Cu substituting for one Si atom at a depth of 4.4 Å in Si-terminated tetragonal MoSi2(112) | rev-vdW-DF2 | perpendicular height of copper measured from the outermost atoms of the clean surface: -4.33 angstrom | deviation of the copper atom from the regular lattice position: 0.05 angstrom | distance from the copper atom to its nearest silicon neighbor: 2.52 angstrom | distance from the copper atom to its nearest molybdenum neighbor: 2.68 angstrom | Bader charge on Cu: -0.18 e | Δr_max (host atoms): 0.20 angstrom
substitutional Cu impurity at a lattice site 3.0 Å beneath the (100) surface of Mo | rev-vdW-DF2 | perpendicular height of copper measured from the outermost atoms of the clean surface: -3.08 angstrom | deviation of the copper atom from the regular lattice position: 0.06 angstrom | distance from the copper atom to its nearest molybdenum neighbor: 2.69 angstrom | Bader charge on Cu: -0.29 e | Δr_max (host atoms): 0.20 angstrom
substitutional Cu impurity at a lattice site 2.1 Å beneath the (0001) surface of Ru | rev-vdW-DF2 | perpendicular height of copper measured from the outermost atoms of the clean surface: -2.09 angstrom | deviation of the copper atom from the regular lattice position: 0.04 angstrom | distance from the copper atom to its nearest ruthenium neighbor: 2.61 angstrom | Bader charge on Cu: 0.10 e | Δr_max (host atoms): 0.03 angstrom
Cu_Ta defect 4.2 Å beneath the Si-terminated (10-12) surface of TaSi2 | rev-vdW-DF2 | perpendicular height of copper measured from the outermost atoms of the clean surface: -4.17 angstrom | deviation of the copper atom from the regular lattice position: 0.22 angstrom | distance from the copper atom to its nearest silicon neighbor: 2.55 angstrom | Bader charge on Cu: 0.01 e | Δr_max (host atoms): 0.13 angstrom
one copper atom incorporated in delta-phase Ni2Si at the nickel lattice site 3.8 Å below the (100) surface terminated by nickel, b < a < c setting | rev-vdW-DF2 | perpendicular height of copper measured from the outermost atoms of the clean surface: -3.78 angstrom | deviation of the copper atom from the regular lattice position: 0.03 angstrom | distance from the copper atom to its nearest silicon neighbor: 2.36 angstrom | distance from the copper atom to its nearest nickel neighbor: 2.53 angstrom | Bader charge on Cu: -0.13 e | Δr_max (host atoms): 0.09 angstrom
one copper atom incorporated on the cobalt sublattice of CoSi2 at 3.8 Å below the Co/Si-terminated (110) face | rev-vdW-DF2 | perpendicular height of copper measured from the outermost atoms of the clean surface: -3.74 angstrom | deviation of the copper atom from the regular lattice position: 0.06 angstrom | distance from the copper atom to its nearest silicon neighbor: 2.40 angstrom | Bader charge on Cu: -0.70 e | Δr_max (host atoms): 0.14 angstrom
Cu in place of one Si atom 3.2 Å below the Si-terminated Mo3Si(110) surface | rev-vdW-DF2 | perpendicular height of copper measured from the outermost atoms of the clean surface: -3.23 angstrom | deviation of the copper atom from the regular lattice position: 0.01 angstrom | distance from the copper atom to its nearest molybdenum neighbor: 2.64 angstrom | Bader charge on Cu: -0.41 e | Δr_max (host atoms): 0.03 angstrom
Cu in place of one Al atom 2.2 Å below the Al/Ir-terminated IrAl(110) surface | rev-vdW-DF2 | perpendicular height of copper measured from the outermost atoms of the clean surface: -2.30 angstrom | deviation of the copper atom from the regular lattice position: 0.06 angstrom | distance from the copper atom to its nearest iridium neighbor: 2.54 angstrom | distance from the copper atom to its nearest aluminum neighbor: 2.95 angstrom | Bader charge on Cu: 0.25 e | Δr_max (host atoms): 0.07 angstrom